First-principles data

According to optB86b-vdW, monoclinic Na2AcYSe4 [P2/m, #10] has a hole mass (harmonic mean over directions) of 0.551 m_e. Measurements on unstrained CuInS2 (chalcopyrite, I-42d) find a band gap of 1.5 eV (298 K). According to DFT-HSE06, CuAu-ordered CuInS2 [P-4m2] (+3% biaxial strain in the (110) plane) has a calculated smallest direct gap of 1.087 eV, an energy relative to the unstrained cell of 8.064 meV/atom and a mean in-plane stress, positive in tension of 1.954 GPa.